Computed values

Cd1 Se3 Te1 Zn3 (R3m, #160), with the lattice vectors of MgZn3Se3Te | DFT (r2SCAN) | electron effective mass 0.12 m_e
tetragonal WO3 (P4/ncc), +3.6% uniaxial strain along [100], other dimensions held | hybrid DFT (HSE06) | calculated smallest direct gap 1.577 eV [measured: unstrained WO3 (P21/c): smallest direct gap = 3.5 eV (direct optical gap, photoelectrochemical)]